Computed values

Li5TlO4 (space group P42/nmc) | r2SCAN meta-GGA | m*_DOS (electrons): 0.55 m0 | CB effective density of states at 300 K: 1e+19 per cm³ | spacing of the two lowest CBs: 0.52 eV | m_h*: 4.5 m0 | hole density-of-states effective mass: 4.3 m0 | 300 K effective density of valence-band states N_V: 2.2e+20 per cm³
GaSb3Se6 (space group Cmc21) | r²SCAN+rVV10 shifted to the HSE06 gap | RI (long-wavelength limit): 3.28 | optical dielectric constant: 10.8 | real part of the complex refractive index at 589 nm: 4.31 | optical anisotropy Δn in the long-wavelength limit: 0.208 | birefringence value (Δn) at λ = 589 nm: 0.539 | lowest photon energy with direct absorption coefficient α_dir ≥ 1 μm⁻¹: 1.63 eV